Simulation summary

diamond cubic Si in Fd-3m, point defect Ti(Si), neutral charge state by r²SCAN -> Ti–Si distance to the 4 nearest Si neighbors 2.50 Å, Ti–Si stretching force constant for the 4 nearest Si neighbors 7.9 eV/Å²